Compound & Symmetry & Case & Functional & Remark & Result \\
\hline
isolated Al adatom on C2/m-phase CuAl(20$\bar{1}$) with Al/Cu termination & - & ideal cut, cell with β = 125° & r2SCAN & this method missed its lab check on pure metals' adatoms; another, rearranged cut of this plane is lower; this ideal face wouldn't be stable in equilibrium & migration barrier (along [0-10]) 0.73 eV; migration barrier (across [0-10]) 1.36 eV \\
wurtzite AlN with B on 8.33% of the cation sites and Y on 8.33% of the cation sites & - & stress-free, one quasi-random Al40B4Y4N48 cell & r²SCAN+rVV10 & this method missed its lab check & optical permittivity perpendicular to c 4.59; optical permittivity along c 4.69 \\
3C-SiC (F-43m) with N on 0.926% of the Si sites (4.5×10²⁰ cm⁻³) & - & periodic array of neutral dopants, at the undoped r2SCAN lattice, site symmetry 3m, no spin-orbit coupling & TASK on r²SCAN geometries & not checked against measurements & shift on doping of the lowest level into which the conduction band edge splits (minority spin) -0.044 eV; spectral weight of the lowest level into which the conduction band edge splits (minority spin) 28 %; shift on doping of the second-lowest level into which the conduction band edge splits (minority spin) 0.043 eV; spectral weight of the second-lowest level into which the conduction band edge splits (minority spin) 66 % \\
the gas-phase dissociative electron attachment e⁻ + Ga(SiMe3)Cl2 → Ga(SiMe3)Cl⁻ + Cl & - & - & ωB97M-V//ωB97X-D3(BJ) & not checked against measurements & thermochemical threshold energy at 0 K 2.57 eV \\
coherently strained GaP on (001) silicon & - & Si atom (bonded to 4 Si at 2.35 to 2.36 Å; 2.7 Å into the Si from the interface) in a stack & HSE06 & one small model of the interface & intrinsic-atomic-orbital (IAO) charge of Si (ground state) 0.02 e \\
interstitial H in amorphous Ga2O3 & - & - & r2SCAN & a learned potential made the glass; not checked against measurements; leaves out levels buried in the valence band; some of its traps are shallow in r2SCAN, and may ionise in a larger cell & standard deviation over sites of the filled Kohn-Sham defect level (charge -1, as a hydroxyl beside two trapped electrons) 0.43 eV \\
bare AlN(10$\bar{1}$0) surface & - & Si atom (in C3H9Si; bonded to 3 C, and to N of the surface) of the adsorbed product of the step SiMe3(NMe2) → SiMe3* + NMe2*, coverage = 1.08/nm2 & HSE06 ΔSCF on r²SCAN+rVV10 geometries & its lab check passed, but had no case like this; the product may have lower forms & core-level Si 2p3/2 binding energy (from the vacuum level of the adsorbate-free surface, calibrated to one measured line) 105.76 eV \\
4-layer stack of InSe in AbbA BccB CaaC AccA stacking & - & registry given bottom first, anions in caps & rev-vdW-DF2 & not checked against measurements & mean electrostatic potential at layer 2's atoms minus layer 1's (from the bottom) 12.6 mV; mean electrostatic potential at layer 3's atoms minus layer 2's (from the bottom) -9.6 mV; mean electrostatic potential at layer 4's atoms minus layer 3's (from the bottom) -19.3 mV \\
gaseous HfCl4(thf)⁻ & - & doublet, anion of: tetrachloro(tetrahydrofuran)hafnium & ωB97X-D3(BJ) & - & highest Hirshfeld spin population on one Cl atom 0.07; Hirshfeld spin population on the tetrahydrofuran ligand 0.07 \\
gas-phase reaction Ca(EtCp)2 → Ca(EtCp) + EtCp & - & - & r²SCAN-D4//PBE0-D3(BJ) & not checked against measurements & bond dissociation enthalpy at 298 K 372.2 kJ/mol \\
gas-phase reaction Ru(dmbd)(CO)2 + Si(NH2)(OSiH3)3 → RuH(NHSi(OSiH3)3)(dmbd)(CO)2 & - & second reactant: a molecular model of an amino group on oxide; surface modeled: silicon oxynitride; dmbd: 2,3-dimethylbutadiene & ωB97M-V//ωB97X-D3(BJ) & not checked against measurements & reaction enthalpy at 298 K 4.5 kJ/mol; Gibbs energy of reaction at 100 °C and 1 bar 90.8 kJ/mol; Gibbs energy of reaction at 200 °C and 1 bar 113.9 kJ/mol; Gibbs energy of reaction at 300 °C and 1 bar 136.7 kJ/mol; Gibbs energy of reaction at 400 °C and 1 bar 159.4 kJ/mol \\
bare Rh(111) & - & surface Rh atom (bonded to 9 Rh, and to N and Si of the adsorbate; 0.1 Å above the adsorbate-free surface's top heavy atom) beside reacted SiMe3(NHSiMe3) (split into C4H13NSi2 (on Rh) and 2 × CH3 (on Rh)), coverage 1.01 per nm² & r²SCAN+rVV10 & other products may be lower & shortest bond length Rh-Rh 2.64 Å; longest bond length Rh-Rh 2.81 Å; bond length Rh-N (to the adsorbate) 2.22 Å; bond length Rh-Si (to the adsorbate) 2.63 Å \\
amorphous Al2O3 with 7.2 OH per nm² & - & isopropoxodimethylaluminium adsorbed on a full inhibitor layer of (dimethylamino)trimethylsilane (bound by SiMe3(NMe2) + H* → SiC3H9* + C2H7N; 2.7 per nm²), less one molecule per cell,, 1.11 nm² cell & transition-state theory on r²SCAN+rVV10 & not checked against measurements; one patch of a glass that a learned potential made; the slab has a lower form; with estimated vibrations & Arrhenius activation energy of molecular desorption (250 °C) 2.24 eV; log10 of the prefactor of molecular desorption in s⁻¹ (250 °C) 20.6; log10 of the rate constant of molecular desorption in s⁻¹ (150 °C) -6.1; log10 of the rate constant of molecular desorption in s⁻¹ (250 °C) -1.0; log10 of the rate constant of molecular desorption in s⁻¹ (350 °C) 2.5 \\
splitting of CHCHCHCHCHC* into CHCHCH* + CHCHC* on the mixed nitrogen/titanium-terminated TiN(100) surface & - & - & optB88-vdW//rev-vdW-DF2 & not checked against measurements & reaction energy (each species adsorbed separately) 1.28 eV \\
C interstitial impurity inside a free-standing octahedral (1T) PtSe$_{2}$ monolayer & - & - & HSE06 & - & most stable charge with Fermi level in mid gap 0.00 e; highest stable charge 1 e; lowest stable charge -1 e \\
Pt2Al3 & P-3m1 & interstitial Al & RPBE + dilute-defect thermodynamics & not checked against measurements & effective formation energy at low temperature (stoichiometric crystal) 1.37 eV \\